First-principles data

compound; space group; system; method; remark; log₁₀ solubility of Br (Br/host atomic ratio) at 100 °C; log₁₀ solubility of Br (Br/host atomic ratio) at 400 °C; log₁₀ solubility of Br (Br/host atomic ratio) at 800 °C
titanium disilicide; No. 63; bromine interstitial, Br kicks out one Si and occupies its site, HBr and H2 partial pressures of 1 bar each, neglecting compound formation; RPBE on rescaled r²SCAN geometries; "not checked against measurements; the lowest interstitial has a host atom off its site, which may take a high barrier to reach"; -109.8; -63.1; -41.4
IrAl; No. 221; bromine interstitial, p(Br2) = 1 bar, compound formation neglected; RPBE on rescaled r²SCAN geometries; "not checked against measurements; the real crystal is probably full of vacancies, unlike this ideal one; the small cell strains the interstitial, raising its energy"; -142.4; -80.8; -52.2
tantalum nitride; No. 189; bromine interstitial, Br kicks out one N and occupies its site, HBr and H2 partial pressures of 1 bar each, neglecting compound formation; r²SCAN+rVV10 on rescaled r²SCAN geometries; "not checked against measurements; the small cell strains the interstitial, raising its energy"; -134.0; -76.9; -50.3
trimolybdenum silicide; No. 223; bromine interstitial, HBr and H2 partial pressures of 1 bar each, compound formation neglected; PBEsol on rescaled r²SCAN geometries; "not checked against measurements; the small cell strains the interstitial, raising its energy"; -140.7; -80.4; -52.3
zirconium nitride; No. 225; bromine interstitial, Br pushes one N aside and takes its lattice position, Br2 atmosphere at 1 bar, barring compound formation; PBEsol on rescaled r²SCAN geometries; "not checked against measurements; the small cell strains the interstitial, raising its energy"; -125.2; -71.5; -46.5